DFT results

Rb3Bi2Cl9 (space group P321) by r2SCAN shifted to the HSE06 gap+SOC -> E_onset (direct absorption, α = 1/μm) 2.97 eV, theoretical offset of the absorption onset above the band gap 0.16 eV, E_onset (direct absorption, α = 10/μm) 3.17 eV, direct absorption coefficient at 589 nm 0.00 per μm, theoretical maximum power conversion efficiency of a 0.5 μm thick solar cell from direct absorption 4.7 %